First-principles data

Q: What does DFT-PBE give for In3Au2PtNa3 (P-62m, no. 189)?
A: The mass per unit volume is 8.09 g cm⁻³, the E_hull (compound itself excluded from the hull) is -26 meV atom⁻¹, the cohesion energy is 2.81 eV atom⁻¹ and the D(EF) is 0.27 per eV per atom.

Task: estimate the DFT (r2SCAN) result for PaBiO4 (P4/mmm, no. 123).
Answer: magnetic moment 0.00 μ_B/atom